DFT results

CH3NCH/TiN(100) with mixed N/Ti termination
functional: rev-vdW-DF2
net Bader charge of the adsorbate: -0.61 e
adsorbate-induced work function change, one adsorbate per 1.07 nm²: -0.01 eV
highest-frequency harmonic mode of the adsorbate: 2974 cm^-1

N2 adsorbed on Mo(110) precovered with 7.1 NH per nm², 1.12 nm² cell
functional: rev-vdW-DF2
remark: the layer has a lower arrangement that the search missed; the search may have missed a lower arrangement of the layer
net Bader charge of the adsorbate: -1.38 e
work-function difference between the surface with and without the adsorbate: 0.16 eV
highest-frequency harmonic mode of the adsorbate: 1131 cm^-1